DFT results

## C1 Hf3 N3 Zr1 (I4mm, no. 107), on the lattice of Hf3TiCN3
r²SCAN results
mean NN distance: 2.231 Å
⟨d⟩ from the Zr site to its 6 NNs: 2.259 Å

## Al2 Ga1 Zr1 (I4/mmm, no. 139)
PET-OMAD-S (machine-learned potential) results
remark: without LO-TO splitting
highest Γ-point phonon frequency: 300 cm^-1